the gas-phase protolysis HfCl4 + HCOOH → Hf(HCOO)Cl3 + HCl | transition-state theory with Eckart tunneling on CCSD(T)//ωB97X-D3(BJ) (remark: the same calculation in ωB97M-V missed its lab check on rates; its basis overbinds saddles with such heavy atoms, so the barrier is probably too low) | log10 of the rate constant in cm³ molecule⁻¹ s⁻¹ (100 °C, high-pressure limit) -14.9 | log10 of the rate constant in cm³ molecule⁻¹ s⁻¹ (200 °C, high-pressure limit) -14.7 | log10 of the rate constant in cm³ molecule⁻¹ s⁻¹ (300 °C, high-pressure limit) -14.4 | log10 of the rate constant in cm³ molecule⁻¹ s⁻¹ (400 °C, high-pressure limit) -14.2